DFT results

formula, symmetry, system, method, remark, ²⁹Si isotropic hf coupling (Axx + Ayy + Azz)/3 [MHz], b(²⁹Si) (A∥ = a + 2b) [MHz]
4H-SiC, -, "Si-site vanadium complexed with antisite Si on the C sublattice, 4H polytype, charge +2, spin 1/2, on the hexagonal site of C and the hexagonal site of Si, about Cs symmetry, nucleus: Si with 4 C at 1.82 to 1.95 Å and 1 V at 2.42 Å, 2.42 Å from the atom with the most spin, mean of 2 alike", r2SCAN on HSE06 geometries, the isotropic part lacks core polarization, 2.58, -1.37
beta-Si3N4, -, "Si-site Hf complexed with Si-site C, charge -3, spin 1/2, about C1 symmetry, nucleus: Si with 4 N at 1.77 to 1.91 Å and 1 C at 1.93 Å, 1.93 Å from the atom with the most spin", HSE06, the isotropic part lacks core polarization, 17.8, 1.34
diamond cubic Si, #227, "substitutional Se dopant complexed with a substitutional Se dopant, charge +1, spin 1/2, about D3d symmetry, nucleus: Si with 4 Si at 2.35 to 2.37 Å, 2.35 Å from the atom with the most spin, mean of 12 alike", HSE06, probably depends on the cell's size; sensitive to the k-mesh; the isotropic part lacks core polarization, 3.50, -0.31
zinc-blende SiGe, -, "Si-site Ag, an ordered alloy, charge 0, spin 1/2, about Cs symmetry, nucleus: Si with 4 Ge at 2.37 to 2.41 Å, 2.37 Å from the atom with the most spin, mean of 2 alike", r2SCAN on HSE06 geometries, "not the lowest state that a search found; not HSE06's ground state; may be spin-contaminated; sensitive to the k-mesh; rough, as it's sensitive to the k-mesh; the isotropic part lacks core polarization", -10.9, -3.97
zircon-type HfSiO4, -, "antisite Si on the Hf sublattice complexed with antisite Si on the Hf sublattice, charge -1, spin 1/2, about C1 symmetry, nucleus: Si with 4 O at 1.60 to 1.68 Å, part of the defect, 2.89 Å from the atom with the most spin", HSE06, this charge is never the stable one; the isotropic part lacks core polarization, 7.09, -1.81
α-quartz SiO2, #154, "Na in an interstitial position complexed with Si-site C, charge 0, spin 1/2, about C1 symmetry, nucleus: Si with 4 O at 1.61 to 1.62 Å, 2.9 Å from the atom with the most spin", PBEsol on HSE06 geometries, the isotropic part lacks core polarization, -60.1, -3.98
sinoite (Si2N2O), -, "Si-site P complexed with N-site C, charge -1, spin 1/2, about C1 symmetry, nucleus: Si with 1 O at 1.63 Å and 3 N at 1.71 to 1.74 Å, 3.0 Å from the atom with the most spin", PBEsol on HSE06 geometries, this charge is never the stable one; the isotropic part lacks core polarization, -30.7, -2.06